1. reaction SiH3N(CH3)2* → N(CH3)2* + SiH3* on Si-terminated IrSi(011) (axes b < a < c) precovered with 7.6 Cl per nm², 1.57 nm² surface supercell: rev-vdW-DF2 (remark: the layer rearranges into a higher form than its reference, and a lower one may exist) N-Si bond length in the transition state (breaking bond) 2.19 angstrom, ν‡ (magnitude of the imaginary frequency, fixed slab) 315 cm^-1, net Bader charge on the adsorbate in the activated complex -0.21 e, zero-point vibrational energy correction to the forward reaction barrier 0.00 eV
2. single Sb-for-Si substitution 4.6 Å deep in the Si/Ti-terminated C54-TiSi2(131) slab, indexed with a < b < c: rev-vdW-DF2 z(Sb) − z(top atoms of clean surface) -4.52 angstrom, off-site relaxation distance of antimony 0.06 angstrom, Sb–Ti nearest-neighbour distance 2.62 angstrom, Sb–Si nearest-neighbour distance 2.71 angstrom, Bader charge of the antimony atom -0.49 e, greatest distance moved by a host atom 0.24 angstrom
3. the gas-phase ligand exchange SnCl4 + SiH(CH3)3 → SnHCl3 + SiCl(CH3)3: ωB97M-V//ωB97X-D3(BJ) (remark: not checked against measurements) H(products) − H(reactants) at 298 K -48.3 kJ mol⁻¹, reaction free energy ΔG at 100 °C and 1 bar -52.8 kJ mol⁻¹, reaction free energy ΔG at 200 °C and 1 bar -54.3 kJ mol⁻¹, reaction free energy ΔG at 300 °C and 1 bar -56.0 kJ mol⁻¹, reaction free energy ΔG at 400 °C and 1 bar -57.7 kJ mol⁻¹
4. hexagonal gallium mononitride, Li atom occupying a Ga lattice site (LiGa), 1×10^20 uncharged defects per cm³, each with 2 unpaired electrons, mean over directions: PBEsol (partly with r2SCAN force constants) + T-matrix and Boltzmann transport (remark: the same calculation in r2SCAN missed its lab check; leaves out scattering by the defect's spin or reorientation; the change in the bonds probably reaches beyond the atoms calculated; from a small supercell, whose images affect the defect strongly; sensitive to a small gap between the defect's levels) lattice thermal conductivity κ_L at 200 K 130 W/m-K, lattice thermal conductivity κ_L at 400 K 73.5 W/m-K, lattice thermal conductivity κ_L at 600 K 53.4 W/m-K
5. solid Ti(C16H29Si)(C7H7) (C16H29Si has SMILES Cc1c(C(C)C)c(C(C)C)c(C)[c-]1[Si](C)(C)C, C7H7 has SMILES C1=CC=C[CH-]C=C1), molecular crystal, space group Cmce, 4 formula units per primitive cell, hypothetical packing copied from the Zr analogue: rev-vdW-DF2 average Ti-C bond distance 2.275 angstrom, shortest nonbonded H...H distance between molecules 2.09 angstrom, min. intermol. C-H dist. 2.75 angstrom, shortest nonbonded C...C distance between molecules 3.48 angstrom
6. amorphous indium gallium zinc oxide with an atomic ratio of In:Ga:Zn = 1:4:1, Ga atom (bonded to 4 O and 1 H; to 5 O without the defect; 1.82 Å from the defect) at an O vacancy holding one H (charge +1; as H on metal; the missing O was bonded to 3 Ga and 1 Zn; nearest metals Ga at 1.8 Å, Ga at 2.0 Å, Ga at 2.4 Å, Zn at 2.6 Å and Ga at 3.6 Å): r²SCAN (remark: not checked against measurements; a learned potential made the glass; without the cell's charged background, about 0.2 eV higher per unit of positive charge; with the core hole its sign may differ) initial-state Ga 1s core-level shift (CLS) from the mean Ga binding energy in the defect-free film 0.07 eV, initial-state contribution to the Ga 1s binding energy shift, referenced to the same atom with no defect present 0.48 eV
7. elemental tantalum (space group Im-3m), Nb_Ta at the 1/2⟨111⟩ screw dislocation, Burgers vector b = 1/2⟨111⟩, ξ = ⟨111⟩, linear defect density of 1 per 8.5 Å: PBEsol (remark: the same calculation in r2SCAN missed its lab check; only the best place tried, as it's hardly bound or is repelled) binding energy to the dislocation (positive = attractive) 0.02 eV
8. a-InGaZnO4, O atom (neighbours Ga at 1.94 Å (which has 5 O), Zn at 2.14 Å (5 O), In at 2.17 Å (5 O), In at 2.49 Å (3 O); 3.24 Å from the defect) at an O vacancy with one H 2.7 Å away (charge 0; as H on metal; the missing O was bonded to 1 In, 1 Ga and 1 Zn; the metals nearest to the vacant site are In at 2.0 Å, Zn at 2.1 Å, Zn at 2.3 Å, Zn at 3.1 Å and In at 3.2 Å): r²SCAN (remark: not checked against measurements; a learned potential made the glass; the structure isn't a minimum in HSE06; it may ionize in a larger cell; this form is never the stable one in HSE06) contact hyperfine parameter for O-17 -38.7 MHz, ¹⁷O hyperfine principal value (smallest in magnitude) -32.3 MHz, principal ¹⁷O hyperfine coupling constant of intermediate magnitude -32.6 MHz, principal ¹⁷O hyperfine coupling constant of largest magnitude -51.3 MHz
9. o-phase Hf0.5Zr0.5O2 with W(001) top and bottom electrodes, W atom (bonded to 8 W at 2.51 to 3.32 Å and 2 Hf at 3.04 to 3.53 Å; 2.0 Å from the defect's centre; in the electrode's outer plane that the polarization points towards) at an O vacancy (2.0 Å into the orthorhombic Hf0.5Zr0.5O2 from the electrode's outer plane that the polarization points towards) in a stack: LAK ΔSCF on r2SCAN geometries (remark: atoms' shifts narrowly missed their lab check; one small model of the interface) Fermi-level-referenced W 4f7/2 binding energy (calibrated with one measured line) 30.71 eV, W 4f core-electron binding energy (CEBE) minus its mean inside the electrode without the defect -0.30 eV
10. protolysis transition state (GaF3 + CH3C(O)OH → Ga(CH3C(O)O)F2 + HF, gas phase), on the singlet surface: ωB97X-D3(BJ) modulus of the imaginary frequency ω‡ 189 cm^-1, net charge of the first reactant fragment from Hirshfeld population analysis -0.06 e
11. adsorbed O3 on bare Au(111), coverage 0.86 × 10¹⁴ cm⁻², molecular state: r2SCAN+rVV10 (remark: the real surface's reconstruction is left out) net QTAIM charge of the adsorbate -0.74 e, change in surface work function due to the adsorbate 0.35 eV
12. SiH3Cl adsorbed on Co/Si-terminated CoSi(100) precovered with 3.2 Me-amd per nm², 1.56 nm² cell, Me-amd: N,N'-dimethylacetamidinate: optB88-vdW//rev-vdW-DF2 (remark: the same calculation in rev-vdW-DF2 missed its lab check on clean surfaces; the surface itself rearranges; the layer rearranges into a higher form than its reference, and a lower one may exist; it may split as it lands; the layer has a lower arrangement that the search missed) adsorption energy (negative values indicate binding) -0.66 eV
13. bare Ir(111) surface, ordered monolayer of the carboxylic acid C7H5F9O2 (R-COOH → RCOO* + ½ H2, R = 1H,1H,2H,2H-perfluorohexyl), 2.62 × 10¹⁴ molecules/cm², 1 per cell: optB88-vdW on rev-vdW-DF2 geometries (remark: not checked against measurements; noisy by about 0.05 eV) φ (uncoated substrate) 5.77 eV
14. tetragonal (P42/nmc) HfO2 co-doped with 6.25 at.% Y and 6.25 at.% V (cation basis), fully relaxed, single Hf28Y2V2O64 SQS: HSE06 on r2SCAN+rVV10 geometries (remark: not checked against measurements; the tetragonal cell is distorted, and is tetragonal only on average) offset of the highest occupied level from that of the polar Pca2_1 phase, aligned at the anions -0.11 eV, conduction-band-minimum shift from the polar Pca21 phase's value, anion-aligned 0.63 eV
15. bare RuAl(110), ordered monolayer of the thiol C6HF5S (R-SH → RS* + ½ H2, R = pentafluorophenyl), 3.99 molecules per nm², 2 per cell: rev-vdW-DF2 (remark: not checked against measurements; r2SCAN+rVV10's magnetism here may be an artefact) φ (uncoated substrate) 4.94 eV
16. amorphous indium gallium zinc oxide with an atomic ratio of In:Ga:Zn = 2:1:3, O atom (bonded to 3 In and 1 Zn; 3.56 Å from the defect) at an O vacancy holding one H (charge +1; as H on metal; the missing O was bonded to 2 In and 2 Zn; nearest metals Zn at 2.0 Å, In at 2.3 Å, In at 2.3 Å, Zn at 3.0 Å and Zn at 3.1 Å): r²SCAN (remark: such values missed their lab check; a learned potential made the glass) electric quadrupole coupling constant C_Q of the O-17 nucleus 3.53 MHz, η (EFG) 0.65
17. Ga_As defect near the interface between Al2O3 and As-terminated GaAs(001), 6.5 Å into the GaAs from interface 2, the lower As-terminated (001) face of GaAs against Al2O3, at a site bonded to 4 Ga: HSE06 (remark: one site in one model) integrated spin density in charge state -1 1 μB, closest-neighbor bond length of the Ga atom, to another Ga, charge state -1 2.391 angstrom, IAO charge of the Ga atom, charge state -1 -0.27 e, highest Hirshfeld atomic spin density, on Ga, q = -1 0.22 μB
18. H-covered Ge(111) with one adatom bound to each topmost Ge, etch step (*Ge)SiBr3 → *GeBr + SiBr2(g) (SiBr2 leaving), 1.25 nm² supercell: RPBE//r2SCAN+rVV10 (remark: not checked against measurements) reaction energy to the adsorbed final state, before desorption 1.08 eV
19. amorphous indium gallium zinc oxide with an atomic ratio of In:Ga:Zn = 4:1:1, In atom (bonded to 6 O; 3.80 Å from the defect) at an O vacancy with one H 2.9 Å away (charge -1; as H on metal; the missing O was bonded to 3 In and 1 Zn; the metals nearest to the vacant site are In at 1.9 Å, In at 2.1 Å, Zn at 2.2 Å, In at 2.2 Å and In at 3.6 Å): HSE06 on r2SCAN geometries (remark: such values missed their lab check, which had only other elements; a learned potential made the glass; it may ionize in a larger cell; metals trap two of the electrons, and in HSE06 such forms are almost never as stable as charge +1) C_Q (e²qQ/h) of ¹¹⁵In 377 MHz
20. gaseous SiI(NMe2)2, name: bis(dimethylamido)iodosilicon: G0W0@ωB97X-D3(BJ)//ωB97X-D3(BJ) (remark: not checked against measurements) negative of the energy of occupied level 1 relative to vacuum, counted from the highest, degenerate levels grouped 7.3 eV, negative of the energy of occupied level 2 relative to vacuum, counted from the highest, degenerate levels grouped 8.7 eV, negative of the energy of occupied level 3 relative to vacuum, counted from the highest, degenerate levels grouped 8.9 eV, negative of the energy of occupied level 4 relative to vacuum, counted from the highest, degenerate levels grouped 9.3 eV, negative of the energy of occupied level 5 relative to vacuum, counted from the highest, degenerate levels grouped 9.5 eV, negative of the energy of occupied level 6 relative to vacuum, counted from the highest, degenerate levels grouped 9.9 eV
21. HfO2 (space group Pca21), La on Hf's site next to La on Hf's site, charge -1, spin 1/2, about C1 symmetry, nucleus: La with 8 O at 2.21 to 3.02 Å, part of the defect, 4.72 Å from the atom with the most spin: r2SCAN on HSE06 geometries (remark: this charge is never the stable one; the defect's images may have set the spin's place; the electron may be partly the host's own; the isotropic part lacks core polarization) ¹³⁹La isotropic hyperfine coupling constant 36.9 MHz, axial component T of the ¹³⁹La A-tensor (A∥ = a_iso + 2T) 18.4 MHz
22. polar orthorhombic (Pca21) Hf0.5Zr0.5O2 with Zn on 3.12% of the cation sites and compensating vacancies on 1.56% of the O sites, +2% biaxial strain relative to the polar phase's (001) plane, lowest-energy orientation for this phase, one Zr16Hf15ZnO63 SQS cell: r2SCAN+rVV10 average Bader charge per Zn atom 1.36 e, average Bader charge per Hf atom 2.73 e, average Bader charge per Zr atom 2.69 e, average Bader charge per O atom -1.35 e
23. Sc,H-codoped polar orthorhombic Hf0.5Zr0.5O2 (Pca2₁) with Sc on 3.12% of cation sites and H on 1.56% of anion sites, mechanically free, single Zr16Hf15ScO63H SQS, monodomain, long axis as 1, polarization as 3, sign of P taken from the fluorite reference: PBEsol (remark: not checked against measurements) C44 84 GPa, C55 87 GPa, C66 124 GPa
24. hydrogenated amorphous silicon (a-Si:H) containing 10% hydrogen (H12Si108 supercell), one Kr atom, at one cell's bottleneck, in a ring of 11 Si atoms, centred 1.74 Å from the nearest atom of the undisturbed glass, closest contact Kr to H 2.46 Å: transition-state theory on r2SCAN+rVV10 (remark: not checked against measurements; a learned potential made the glass; bonds of the glass change; uncertain by an order of magnitude or more; a real film may be far more permeable) log10 P at 25 °C for that cell (dilute-gas permeability P in mol/(m·s·Pa)) -97.8, log10 P at 200 °C for that cell (dilute-gas permeability P in mol/(m·s·Pa)) -67.0, log10 P at 400 °C for that cell (dilute-gas permeability P in mol/(m·s·Pa)) -51.4